We ran PW91 on the (0001) surface of δ-Al3Ni2 (P-3m1) (9.8 Å film) and found that its surface energy is 1.76 J/m².

We ran DFT-r2SCAN on a 2D slab of niobium dioxide (NbO$_{2}$) (P6$_{3}$/mmc, No. 194) (3L) and found that its calculated band gap is 0.00 eV. When bulk NbO2 (I41/a) is measured, the band gap is 0.88 eV.